First-principles data

[GGA-PBEsol] MnIrCoSn [#216], -1% strain applied along the [110] axis: density = 12.41 g/cm³, mean distance to the nearest neighbour = 2.633 Å, shortest distance from Mn to its first shell of neighbours = 2.631 Å, longest distance from Mn to its first shell of neighbours = 2.655 Å, mean transverse strain = 0.360 %
[GGA-PBEsol] AuIn3P2Te2 [P-4m2]: density = 6.174 g/cm³, mean distance to the nearest neighbour = 2.616 Å, lattice constant a = 4.316 Å, lattice constant c = 12.40 Å, mean distance from the Au site to its 4 nearest neighbours = 2.685 Å
[HSE] Rb2CaMgSb2 [P-4m2]: density = 3.530 g/cm³, mean distance to the nearest neighbour = 3.324 Å, lattice constant a = 5.118 Å, lattice constant c = 8.599 Å, mean distance from the Sb site to its 4 nearest neighbours = 3.064 Å
[r²SCAN] BaPbAl4Se4Te4 [#21]: density = 4.807 g/cm³, mean distance to the nearest neighbour = 2.606 Å, lattice constant a = 6.515 Å, lattice constant b = 11.76 Å, lattice constant c = 11.53 Å, mean distance from the Pb site to its 8 nearest neighbours = 3.408 Å
[GGA-PBEsol] Sc4Li3Zn [#123]: density = 2.783 g/cm³, mean distance to the nearest neighbour = 2.936 Å, lattice constant a = 3.388 Å, lattice constant c = 13.83 Å, mean distance from the Li site to its 8 nearest neighbours = 2.984 Å
[GGA-PBEsol] iridium: density = 22.72 g/cm³, mean distance to the nearest neighbour = 2.708 Å, lattice constant a = 3.830 Å, mean distance from the Ir site to its 12 nearest neighbours = 2.708 Å [lab value: density 22.5 g/cm³ (given as specific gravity), a = 3.83 Å]
[r²SCAN] Sr4Ga6O12S [#217], (001) in-plane biaxial strain of +1.5%: density = 3.801 g/cm³, mean distance to the nearest neighbour = 1.995 Å, shortest distance from O to its first shell of neighbours = 1.841 Å, longest distance from O to its first shell of neighbours = 1.846 Å, strain normal to the (001) plane = -2.183 %
[rev-vdW-DF2] VZrS2Se2 [#164]: density = 4.763 g/cm³, mean distance to the nearest neighbour = 2.534 Å, lattice constant a = 3.528 Å, lattice constant c = 11.78 Å, mean distance from the Zr site to its 6 nearest neighbours = 2.544 Å
[GGA-PBEsol] CdHg5SSe5 [#156]: density = 7.537 g/cm³, mean distance to the nearest neighbour = 2.630 Å, lattice constant a = 4.308 Å, lattice constant c = 21.14 Å, mean distance from the Hg site to its 4 nearest neighbours = 2.650 Å
[r²SCAN] SrCu3InTe4 [#40]: density = 5.952 g/cm³, mean distance to the nearest neighbour = 2.702 Å, lattice constant a = 11.71 Å, lattice constant b = 11.76 Å, lattice constant c = 7.323 Å, mean distance from the Te site to its first shell of neighbours = 2.698 Å
[r²SCAN] Cd2Hg5S7 [#160]: density = 6.630 g/cm³, mean distance to the nearest neighbour = 2.562 Å, lattice constant a = 4.192 Å, lattice constant c = 71.70 Å, mean distance from the Hg site to its 4 nearest neighbours = 2.570 Å
[r²SCAN] MoWCoNi2Si4 [C2], C2 order with 0% unlike pairs: density = 7.551 g/cm³, mean distance to the nearest neighbour = 2.326 Å, lattice constant a = 6.686 Å, lattice constant b = 12.16 Å, lattice constant c = 6.689 Å, β of the conventional cell = 113.2 °
[r²SCAN] Ti5Cd2 [#12]: density = 6.149 g/cm³, mean distance to the nearest neighbour = 2.850 Å, lattice constant a = 9.670 Å, lattice constant b = 3.989 Å, lattice constant c = 6.550 Å, β of the conventional cell = 97.12 °
[r²SCAN] magnesium selenide [#160]: density = 3.275 g/cm³, mean distance to the nearest neighbour = 2.571 Å, lattice constant a = 4.207 Å, lattice constant c = 41.00 Å, mean distance from the Mg site to its 4 nearest neighbours = 2.572 Å [lab value: MgSe (rock salt, Fm-3m): density 4.21 g/cm³]
[GGA-PBEsol] La2NiAl4Si2 [#139]: density = 4.800 g/cm³, mean distance to the nearest neighbour = 2.645 Å, lattice constant a = 4.190 Å, lattice constant c = 19.73 Å, mean distance from the La site to its 9 nearest neighbours = 3.107 Å
[GGA-PBEsol] CdZn2O3 [#156]: density = 6.114 g/cm³, mean distance to the nearest neighbour = 1.994 Å, lattice constant a = 3.310 Å, lattice constant c = 8.336 Å, mean distance from the O site to its 4 nearest neighbours = 2.052 Å
[GGA-PBEsol] BaSr3Ce2O6 [#5]: density = 6.419 g/cm³, mean distance to the nearest neighbour = 2.453 Å, lattice constant a = 6.261 Å, lattice constant b = 10.88 Å, lattice constant c = 6.258 Å, β of the conventional cell = 109.6 °
[r²SCAN] RuRh3Co2 [P3m1]: density = 11.25 g/cm³, mean distance to the nearest neighbour = 2.574 Å, lattice constant a = 2.652 Å, lattice constant c = 12.79 Å, mean distance from the Rh site to its 12 nearest neighbours = 2.668 Å
[r²SCAN+rVV10] MgSnSi2O6 [#148], R3 atomic arrangement with 25% mixed pairs: density = 4.460 g/cm³, mean distance to the nearest neighbour = 1.825 Å, lattice constant a = 4.708 Å, lattice constant c = 34.35 Å
[r²SCAN] RhCu5 [#65]: density = 9.780 g/cm³, mean distance to the nearest neighbour = 2.519 Å, lattice constant a = 3.693 Å, lattice constant b = 10.68 Å, lattice constant c = 3.622 Å, mean distance from the Cu site to its 12 nearest neighbours = 2.561 Å
[r²SCAN] TiNb15 [#221], (110) in-plane biaxial strain of +0.8%: density = 8.297 g/cm³, mean distance to the nearest neighbour = 2.837 Å, shortest distance from Ti to its first shell of neighbours = 2.860 Å, longest distance from Ti to its first shell of neighbours = 2.889 Å, strain normal to the (110) plane = -1.165 %
[GGA-PBEsol] Pt7Pd2 [#189]: density = 19.33 g/cm³, mean distance to the nearest neighbour = 2.656 Å, lattice constant a = 7.634 Å, lattice constant c = 2.687 Å, mean distance from the Pt site to its first shell of neighbours = 2.793 Å
[rev-vdW-DF2] CH2P4 [#1]: density = 1.783 g/cm³, mean distance to the nearest neighbour = 1.566 Å, lattice constant a = 3.998 Å, lattice constant b = 6.108 Å, lattice constant c = 6.141 Å, mean distance from the P site to its first shell of neighbours = 1.967 Å
[r²SCAN+rVV10] Ga5B3N7P [P3m1]: density = 5.091 g/cm³, mean distance to the nearest neighbour = 1.751 Å, lattice constant a = 2.901 Å, mean distance from the P site to its first shell of neighbours = 2.348 Å